| Crystal | System | Theory | Remark | Result |
|---|---|---|---|---|
| NiCl₂/SiH₂Cl₂ thermal ALD of NiSi (NiCl₂ dosed first) on Ni/Si-terminated NiSi(111) | doses: 10 Pa for 2 s then 100 Pa for 10 s, with 5 s purges | a mean-field microkinetic model on optB88-vdW//rev-vdW-DF2 (worse than guessing on published processes) | this model missed its lab check; growth from the precursor alone may be false; no growth of NiSi, with solid NiCl2 favoured; that may be false, as this functional puts deposition too far uphill; not yet steady | net GPC (Ni, 100 °C) 0.0081 atoms/nm²; net GPC (Si, 100 °C) 0.00 atoms/nm² |
| thermal ALD of NiSi2 on Si-terminated NiSi2(111) from Ni(dmap)2, then SiH3Cl | doses: 10 Pa for 2 s then 100 Pa for 10 s, with 5 s purges, dmap: 1-dimethylamino-2-propoxide | a mean-field microkinetic model on rev-vdW-DF2 (worse than guessing on published processes) | this model missed its lab check; growth from the precursor alone may be false; the model has no sink for the precursor's carbon, so any that stays limits growth; saturation is unsure, as dense layers rebuild the surface; no growth of NiSi2, with solid SiO2 favoured; that may be false, as this functional puts deposition too far uphill | net GPC (Ni, 200 °C) 0.00 atoms/nm²; net GPC (Si, 200 °C) 0.00 atoms/nm²; net GPC (Ni, 300 °C) 0.00 atoms/nm²; net GPC (Si, 300 °C) 0.00 atoms/nm²; net GPC (Ni, 400 °C) 0.00 atoms/nm²; net GPC (Si, 400 °C) 0.00 atoms/nm² |